gold [Fm-3m], (111) in-plane biaxial strain of +3%, no out-of-plane cell relaxation; LDA; ρλ perpendicular to the c-axis 8.637 10⁻¹⁶ Ω m²; ρ_0λ along c 8.531 10⁻¹⁶ Ω m²; strain energy per atom 32.00 meV atom⁻¹; mean biaxial stress (tension positive) 9.684 GPa
sodium aluminum sulfide (NaAlS2) [I-42d]; DD-PBE0; theoretical energy band gap 5.58 eV
Cu3Au-type MnNi3; HSE12s (remark: without LO-TO splitting); maximum zone-center phonon frequency (no LO-TO splitting) 282 1/cm
Al4NbRh2Ru4Ti [C2/m]; HSE06; density of states within about 0.4 eV of the Fermi energy 0.201 states/eV per atom; Voigt–Reuss–Hill shear modulus 126.9 GPa; Young's modulus (Voigt–Reuss–Hill average) 322.6 GPa; ω_max(Γ) of the simulation cell 352.1 1/cm; Poisson's ratio ν_H in the Hill approximation 0.271; longitudinal wave velocity of the polycrystalline aggregate 6.835 km s⁻¹
CsRbLi2HfSe4 [P2]; PBEsol; formation energy -1.30 eV per atom
PbGe2 [P-3m1]; AM05; density of states within about 0.2 eV of the Fermi energy 0.153 states/eV per atom
aluminum gallium arsenide (Al3Ga2As5) [Imm2]; PBEsol; lowest ω_opt(Γ) (< 0 if imaginary) 62.55 1/cm
Cu4S3Se5Si2Zn2 [P1], [001], [100] shear strain component = +2.25%; GW (G0W0@HSE06); theoretical min. direct gap 2.178 eV
S3Se5W4 [P3m1], biaxial ε_∥ = -1.2%, (0001) plane; HSE06+D3(BJ); theoretical energy band gap 1.14 eV
magnesium lutetium hafnium oxide (MgLu2HfO6) [R-3]; r2SCAN; volume per atom 12.5 Å³ per atom
barium yttrium lutetium oxide (Ba4Y3LuO10) [Cm], biaxial ε_∥ = -1%, (010) plane; PBEsol; total (electronic + ionic) dielectric constant 17.8
cadmium mercury zinc sulfide (CdHgZn2S4) [I-4]; PBEsol; θ_D from the mean sound velocity 253.8 K
cesium lithium manganese telluride (CsLiMnTe2) [I-4m2]; HSE06 (remark: not the ground state); formation energy -1.11 eV per atom
Ni-Pb compound Ni5Pb [R32]; AM05; density of states within about 0.2 eV of the Fermi energy 1.380 states/eV per atom; spin polarization around the Fermi energy -23.83 %; largest local magnetic moment (spin contribution) 0.171 μ_B
gallium aluminum antimonide (Ga2Al3Sb5) [R3m]; r2SCAN; theoretical min. direct gap 0.911 eV
niobium monoxide [Pm-3m], ε = +1% along [111], all other strain components zero; PET-OMat-S (machine-learned potential) (remark: without LO-TO splitting); maximum zone-center phonon frequency (no LO-TO splitting) 483 1/cm